Q: What does PET-OMat-S+D3(BJ) (machine-learned potential) give for GeN4Sn2 (P2_1/m)?
A: The E_form is 0.07 eV per atom.

Q: What does MACE-MPA-0 (machine-learned potential) give for HfS2TaTe2 (P2/m) (remark: doubtful: it includes the strain energy of another functional's geometry)?
A: The E_form is -0.87 eV per atom.

Q: What does vdW-DF-cx give for Ga8SSe7 (P3m1) (remark: doubtful: it includes the strain energy of another functional's geometry)?
A: The E_form is -0.57 eV per atom.

Q: What does GGA-PBEsol give for Cd2GeO6Si (R3)?
A: The E_form is -1.83 eV per atom.

Q: What does DFT-LDA give for α-MgNa2Pb?
A: The E_form is -0.19 eV per atom.

Task: estimate the PBE+D3(BJ) result for CdTe4Zn3 (Pm-3m) (remark: doubtful: it includes the strain energy of another functional's geometry).
Answer: E_form -0.17 eV per atom

Task: estimate the r2SCAN+rVV10 result for BiSb3SeTe5 (Cm) (remark: doubtful: it includes the strain energy of another functional's geometry).
Answer: E_form -0.17 eV per atom

Task: estimate the MACE-MPA-0 (machine-learned potential) result for PtTi2Zn (P4mm).
Answer: E_form -0.52 eV per atom